{"compound": "IrRh2Cr", "space_group": "Amm2", "method": "r2SCAN", "largest local spin moment inside an integration sphere [μ_B]": 2.41}
{"compound": "WIn2TlF8", "space_group": "C2/m", "method": "r2SCAN+U", "largest local spin moment inside an integration sphere [μ_B]": 0.92}
{"compound": "AlNiPd2", "space_group": "Fmmm", "method": "r2SCAN", "largest local spin moment inside an integration sphere [μ_B]": 0.53}
{"compound": "GdAsS", "space_group": "Pnma", "method": "r2SCAN", "largest local spin moment inside an integration sphere [μ_B]": 6.99, "ΔE (lowest non-altermagnetic order minus lowest altermagnetic order) [meV per magnetic atom]": -5.9}
{"compound": "Ti8Nb2CrSb5", "space_group": "I422", "method": "r2SCAN", "largest local spin moment inside an integration sphere [μ_B]": 2.62}
{"compound": "OsAlSr2O6", "space_group": "Fm-3m", "method": "r2SCAN", "largest local spin moment inside an integration sphere [μ_B]": 1.29}
{"compound": "CoKH3", "space_group": "P63/mmc", "method": "r2SCAN", "largest local spin moment inside an integration sphere [μ_B]": 0.95}
{"compound": "In7Co2Zr3", "space_group": "Cmmm", "method": "r2SCAN", "largest local spin moment inside an integration sphere [μ_B]": 0.86}
{"compound": "RuK2Rb2O4", "space_group": "C2/m", "method": "r2SCAN", "largest local spin moment inside an integration sphere [μ_B]": 0.99}
{"compound": "MnCrF4", "space_group": "P21/c", "method": "r2SCAN+U", "largest local spin moment inside an integration sphere [μ_B]": 4.22, "average spin splitting in the highest 1 eV of occupied states [eV]": 0.013, "average spin splitting within 1 eV above the conduction band minimum [eV]": 0.028, "ΔE (lowest non-altermagnetic order minus lowest altermagnetic order) [meV per magnetic atom]": 0.8}
{"compound": "Al3CuGd", "space_group": "I4mm", "method": "r2SCAN", "largest local spin moment inside an integration sphere [μ_B]": 7.13}
{"compound": "FeSr2TeO6", "space_group": "P-1", "method": "r2SCAN+U", "largest local spin moment inside an integration sphere [μ_B]": 3.40}
{"compound": "SrMnF5", "space_group": "C2/c", "method": "r2SCAN+U", "largest local spin moment inside an integration sphere [μ_B]": 3.26, "average spin splitting in the highest 1 eV of occupied states [eV]": 0.022, "average spin splitting within 1 eV above the conduction band minimum [eV]": 0.029, "ΔE (lowest non-altermagnetic order minus lowest altermagnetic order) [meV per magnetic atom]": 0.0}
{"compound": "Fe3TiSn2P6O24", "space_group": "R3", "method": "r2SCAN+U", "largest local spin moment inside an integration sphere [μ_B]": 4.03}
{"compound": "double perovskite RuEuSr2O6", "method": "r2SCAN", "largest local spin moment inside an integration sphere [μ_B]": 5.91, "average spin splitting in the highest 1 eV of occupied states [eV]": 0.014, "average spin splitting within 1 eV above the conduction band minimum [eV]": 0.007, "ΔE (lowest non-altermagnetic order minus lowest altermagnetic order) [meV per magnetic atom]": 3.0}
{"compound": "IrCeSi", "space_group": "P213", "method": "r2SCAN", "largest local spin moment inside an integration sphere [μ_B]": 0.92, "ΔE (lowest non-altermagnetic order minus lowest altermagnetic order) [meV per magnetic atom]": -1.7}